Simulation summary

hexagonal Zn4S3Se [#186], Bi dopant on a Se site (Bi(Se)), site fraction 1/6; DFT (LDA) (remark: doubtful: it includes the strain energy of another functional's geometry); substitution energy: 3.05 eV
monoclinic Mg3SSe2 [#9], Te dopant on a S site (Te(S)), site fraction 1/6; DFT (PBEsol); substitution energy: 1.36 eV
tetragonal Bi2Ag2O2SSe [#99], Te dopant on a Se site (Te(Se)), site fraction 1/4; r2SCAN+rVV10 (remark: doubtful: it includes the strain energy of another functional's geometry); substitution energy: 0.50 eV
Ti2Zn5Sn [Pbam], Mo substituting for Ti, 1 in 8; PET-OMat-S (machine-learned potential); substitution energy: 1.05 eV
AlB2-type YbB2, Ga dopant on a B site (Ga(B)), site fraction 1/36; hybrid DFT (HSE06) (remark: doubtful: it includes the strain energy of another functional's geometry); substitution energy: 0.64 eV
SnW2TaS8, Se dopant on a S site (Se(S)) (next to 3 W) in a sheet, site fraction 1/32; DFT (PBEsol); substitution energy: 0.43 eV
hexagonal AlTi3 [#194], Ni dopant on a Ti site (Ni(Ti)), site fraction 1/18; hybrid DFT (HSE06) (remark: doubtful: it includes the strain energy of another functional's geometry); substitution energy: 0.57 eV
rhombohedral Sc8As3PSe4 [#166], S dopant on a Se site (S(Se)) (site 1 of 2), site fraction 1/8; PET-OMAD-S (machine-learned potential); substitution energy: -0.36 eV
NbFeIrNi [Pmmm], Pt substituting for Ni, 1 in 8; MACE-MPA-0 (machine-learned potential); substitution energy: -0.34 eV
IrNi7 [Fm-3m], In substituting for Ir, 1 in 4; rev-vdW-DF2 (remark: doubtful: it includes the strain energy of another functional's geometry); substitution energy: -0.06 eV
Ag2TeS2Se [Cc], Po substituting for Te, 1 in 8; r2SCAN+SOC (remark: doubtful: it includes the strain energy of another functional's geometry); substitution energy: 0.27 eV
monoclinic AcCN2F [#11], Sb dopant on a C site (Sb(C)), site fraction 1/6; SCAN+rVV10 (remark: doubtful: it includes the strain energy of another functional's geometry); substitution energy: 4.99 eV
rhombohedral SnGe3Te4 [#160], Hg dopant on a Ge site (Hg(Ge)), site fraction 1/12; hybrid DFT (HSE06); substitution energy: -0.10 eV
cubic Laves phase Co2Y [#227], Lu dopant on an Y site (Lu(Y)), site fraction 1/8; DFT (PBEsol); substitution energy: -0.25 eV
tetragonal Sc3Si2 [#127], As dopant on a Si site (As(Si)), site fraction 1/12; DFT (r2SCAN); substitution energy: -1.11 eV
triclinic H3Sn2PCO3Cl2 [#2], Ge dopant on a P site (Ge(P)), site fraction 1/4; rVV10; substitution energy: 3.53 eV
monoclinic Sn3Si5C3Ge5 [#6], Bi dopant on a Ge site (Bi(Ge)) (site 1 of 5), site fraction 1/10; r2SCAN+SOC (remark: doubtful: it includes the strain energy of another functional's geometry); substitution energy: 2.15 eV
hexagonal ZnAgMg [#187], Li dopant on a Zn site (Li(Zn)), site fraction 1/12; BEEF-vdW (remark: doubtful: it includes the strain energy of another functional's geometry); substitution energy: -0.23 eV
rhombohedral In7P3As4 [#146], Ge dopant on an As site (Ge(As)) (site 2 of 2), site fraction 1/8; hybrid DFT (HSE06) (remark: doubtful: it includes the strain energy of another functional's geometry); substitution energy: 1.84 eV
tetragonal ZnPtRhHf [#119], Ga dopant on a Pt site (Ga(Pt)), site fraction 1/8; DFT (PBEsol); substitution energy: 1.86 eV
trigonal Hf3S2Te4 [#156], As dopant on a Te site (As(Te)) (site 1 of 4), site fraction 1/16; r2SCAN+SOC (remark: doubtful: it includes the strain energy of another functional's geometry); substitution energy: 0.63 eV
trigonal Sn2Si9C [#156], Co dopant on a Si site (Co(Si)) (site 6 of 9), site fraction 1/27; DFT (LDA) (remark: doubtful: it includes the strain energy of another functional's geometry); substitution energy: 1.48 eV
NaLa2RuO6 [P21/c], Mg substituting for Na, 1 in 4; DFT (PBEsol) (remark: not the ground state); substitution energy: -2.11 eV
Zr3Al2O [P4132], N substituting for O, 1 in 4; r2SCAN+D3(BJ)-ATM; substitution energy: 2.03 eV
cotunnite HfO2 [Pnma], Pd substituting for Hf, 1 in 8; optB86b-vdW (remark: doubtful: it includes the strain energy of another functional's geometry); substitution energy: 10.70 eV
orthorhombic Rh2O3 [#60], Se dopant on an O site (Se(O)) (site 1 of 2), site fraction 1/24; hybrid DFT (HSE06); substitution energy: 3.68 eV
Sc5Si3 [P63/mcm], Nb substituting for Sc (8-fold site), 1 in 30; SOGGA (remark: doubtful: it includes the strain energy of another functional's geometry); substitution energy: 0.32 eV
orthorhombic Fe3O4 [#38], B dopant on a Fe site (B(Fe)) (site 1 of 2), site fraction 1/18; hybrid DFT (HSE06) (remark: doubtful: it includes the strain energy of another functional's geometry); substitution energy: -0.31 eV
tetragonal Au3Ni [#123], Cu dopant on an Au site (Cu(Au)) (next to 12 Au), site fraction 1/24; DFT (PBEsol); substitution energy: 0.01 eV
Mn2Ga5 [P4/mbm], Ti substituting for Mn, 1 in 12; DFT (PBEsol); substitution energy: -0.71 eV
monoclinic Cu2SmSi2 [#12], Ge dopant on a Si site (Ge(Si)), site fraction 1/12; DFT (PBEsol); substitution energy: 0.15 eV
hexagonal RhLa2Si3 [#191], Al dopant on a Si site (Al(Si)), site fraction 1/12; optB88-vdW (remark: doubtful: it includes the strain energy of another functional's geometry); substitution energy: 0.43 eV